## nitrogen-containing SiO₂ on the ±(0001) surfaces of 4H-SiC, C atom (bonded to 4 Si at 1.86 to 1.92 Å; 2.4 Å from the defect's centre; 3.3 Å into the 4H-SiC from the interface at the C face (000-1) of 4H-SiC) at interstitial H (charge -1; 2.1 Å into the 4H-SiC from the interface at the C face (000-1) of 4H-SiC) in a stack
HSE06 results
remark: one small model of the interface
q_IAO(C) in the ground state: -1.07 e